MACE-MPA-0 (machine-learned potential) predicts that V₂MnCoAs₂ in R3m, no. 160 has a Hill shear modulus of 50.14 GPa, a Hill Young's modulus E_H of 137.4 GPa, a C11 of 245.9 GPa, a C12 of 150.2 GPa, a C13 of 139.7 GPa and a C33 of 236.1 GPa.

DFT-PBE gives AlB₃N₄ in R3m, no. 160 (at 3 GPa) a static k value of 8.6.